1. chalcopyrite silver gallium telluride, Mo(Ag), sublattice concentration 1/8: DFT-LDA (remark: doubtful: it includes the strain energy of another functional's geometry) substitutional energy 2.8 eV